DFT results

According to rev-vdW-DF2, the decomposition of SiF2* to SiF* + F* over silicon-terminated C54 TiSi2(111) with additional preadsorbed silicon (17.6 atoms/nm²) (1.36 nm² cell) (remark: the layer has a lower arrangement that the search missed; the barrier may be far too high, as the path may not begin at the reactant's lowest pose; the surface itself rearranges; the layer rearranges into a lower form than its reference; the search may have missed a lower arrangement of the layer) has a F-Si distance in the transition state (breaking bond) of 2.03 Å, a magnitude of the transition state's imaginary frequency (rigid slab) of 225 cm-1, a net Bader charge on the adsorbate in the transition state of -0.61 e and a zero-point correction to the forward barrier of -0.04 eV.